| Formula | Space group | System | Method | E_surf [J/m2] |
|---|---|---|---|---|
| (110)-oriented C12H16CaK2N12O16 surface | C2/m, No. 12 | outermost layer 2 H, subsurface 2 O | r²SCAN+rVV10 | 0.30 |
| (001)-oriented Sc2CrIrO8 surface | Cmmm, No. 65 | outermost layer a half layer of CrO2, subsurface ScO2 | r²SCAN | 0.91 |
| Tl4Nb2S11 | P-1 | (001) surface, ending in Tl over S | r²SCAN+rVV10 | 0.27 |
| (012)-oriented BiN2F3 surface | P21/m, No. 11 | outermost layer Bi, subsurface NF | r²SCAN+rVV10 | 0.21 |